Computed values

According to MACE-MPA-0+D3(BJ) (machine-learned potential), Ga2Se3S2 (Cm) (remark: doubtful: the cell and its end members may not have kept one structure) has a Ga2Se5–Ga2S5 mixing energy (C2/m endmembers as reference) of 32.09 meV per atom.